Formula & Case & Theory & Remark & Result \\
\hline
hydroxylated bixbyite In2O3(111), with 3.4 bridging OH per nm² & surface In atom (bonded to 5 O, and to O of the adsorbate; 1.4 Å below the adsorbate-free surface's top heavy atom; one of 2 alike) beside the adsorbed product of the step OH* + EtOH → OEt* + H2O, coverage 0.56 per nm² & PBEsol ΔSCF on r2SCAN+rVV10 geometries & its calibration, in a metal, may not carry over; the product may have lower forms & In 3d5/2 binding energy (referenced to the vacuum level of the adsorbate-free surface, calibrated to one measured line) 448.35 eV \\
pristine Cu(111) & In atom (bonded to 3 Cl, and to 3 Cu of the surface) of intact adsorbed InCl3, surface coverage 1.14 nm⁻² & RPBE ΔSCF on r2SCAN+rVV10 geometries & its lab check passed, but had no case like this; its calibration, in a metal, may not carry over; at best metastable, as a reacted form is lower & In 3d5/2 BE (vs. E$_F$, one-point calibration to experiment) 444.26 eV \\
bare (110) face of InP & surface In atom (bonded to 3 P, and to F of the adsorbate; 0.3 Å below the adsorbate-free surface's top heavy atom) beside reacted ClF3 (split into Cl (on In and P), 2 × F (on In) and F (on P)), surface coverage 0.68 nm⁻² & r2SCAN ΔSCF on r2SCAN+rVV10 geometries & its lab check passed, but had no case like this; its calibration, in a metal, may not carry over; other products may be lower & In 3d5/2 binding energy (referenced to the vacuum level of the adsorbate-free surface, calibrated to one measured line) 449.36 eV \\